Computed values

Calculations on the (11-20) surface of Au2SbTe [R-3m] (6.1 Å film) with mTASK yield a density of states within about 0.2 eV of the Fermi level of 0.388 states/eV per atom.